Simulation summary

C(0.25 ML)/Rh(111) | DFT-PBEsol (remark: the added element's arrangement is assumed) | d-band centre of top-layer Rh relative to the Fermi level -1.94 eV